Formula, Case, Method, Remark, Change in the electron barrier on polarization switching (pointing away from the electrode minus toward it) [eV]
(001)-oriented polar orthorhombic Hf0.5Zr0.5O2 (space group Pca2_1) between short-circuited (110)-oriented aluminum electrodes, "single-domain ordered-alloy film of 8 cation layers, abrupt interfaces, fcc-Al coherently strained to the film, cubic fluorite as the polarization reference", LDA on r²SCAN+rVV10 geometries, the same calculation in r2SCAN+rVV10 missed its lab check; the electrode is strained by up to 6.9%; an electrode reconstructed; includes any change in the interface's bonding, -0.31